Calculations on GaN(0001), with three F for every four top Ga atoms, after replacing 1.0 N per nm² by 3 F each (1.05 nm² cell) with r2SCAN+rVV10 (remark: a rebuilt layer, which a real surface needn't reach; the polar slab has an unscreened field) yield a mean Bader charge before modification of surface Ga bonded to 1 F of the added atoms of 1.77 e, a final-state mean Bader charge of surface gallium bonded to 1 added F of 1.83 e, a mean interatomic distance prior to modification along the retained back-bonds to F and N neighbours, for surface Ga later bound to 1 newly introduced F of 1.939 Å and an average length of intact back bonds to F and N after modification, for surface Ga bonded to 1 added F of 2.001 Å.